Computed values

Calculations on ZrNbMn4 (F-43m) with DFT-HSE06 yield an average DOS within approximately ±0.4 eV of the Fermi level of 0.429 states/eV per atom, a spin polarization P close to the Fermi level of 26.48 % and a maximum site-projected spin moment of 3.847 μ_B.
Calculations on magnesium-site cadmium (CdMg) (12-fold site) in Mg2ScCu (C2/m, No. 12) (site fraction 1/16) with HSE12s yield an average DOS within approximately ±0.4 eV of the Fermi level of 0.561 states/eV per atom.
With DFT-PBEsol, we obtain for cobalt-site carbon (CCo) (site 4 of 4) in FeCo11 (C2, No. 5) (site fraction 1/33) an average DOS within approximately ±0.4 eV of the Fermi level of 1.085 states/eV per atom, a spin polarization P close to the Fermi level of -38.14 % and a maximum site-projected spin moment of 2.482 μ_B.
With MS-PBEl, we obtain for the neutral yttrium vacancy (VY) in MgYZn4 (P6/mmm, No. 191) (36-atom supercell) an average DOS within approximately ±0.4 eV of the Fermi level of 0.445 states/eV per atom.
With DFT-PBEsol, we obtain for palladium-site platinum (PtPd) in CaPd3Au2 (P6/mmm, No. 191) (doped with 16.7% platinum) an average DOS within approximately ±0.4 eV of the Fermi level of 0.562 states/eV per atom.
With MN12-L, we obtain for L21 TiCu2Al an average DOS within approximately ±0.4 eV of the Fermi level of 0.392 states/eV per atom.
With DFT-PBEsol, we obtain for the neutral yttrium vacancy (VY) (8-fold site) in Y4Rh3Au (P4/mmm, No. 123) (32-atom supercell) an average DOS within approximately ±0.4 eV of the Fermi level of 0.544 states/eV per atom.
With DFT-PBEsol, we obtain for zinc-site cadmium (CdZn) in SrPt2ZnIn (I-4m2, No. 119) (site fraction 1/5) an average DOS within approximately ±0.4 eV of the Fermi level of 0.431 states/eV per atom.
Calculations on a neutral In-on-Sc antisite in Sc2In3 (P4/m) (30-atom cell) with DFT-r2SCAN yield an average DOS within approximately ±0.4 eV of the Fermi level of 0.619 states/eV per atom.
With DFT-HSE06, we obtain for the neutral niobium vacancy (VNb) in NbPtPd4 (Cmmm, No. 65) (36-atom supercell) (remark: doubtful: the average over energy may be far from the value at the Fermi level itself, and can even change the other way) an average DOS within approximately ±0.4 eV of the Fermi level of 0.453 states/eV per atom.
With DFT-HSE06, we obtain for a neutral In interstitial in BaZnIn (C2/m) (24-atom cell) an average DOS within approximately ±0.4 eV of the Fermi level of 0.447 states/eV per atom.
Calculations on YZrCo2 (P4/mmm, No. 123) with DFT-HSE06 yield an average DOS within approximately ±0.4 eV of the Fermi level of 0.463 states/eV per atom, a spin polarization P close to the Fermi level of 20.64 % and a maximum site-projected spin moment of 1.651 μ_B.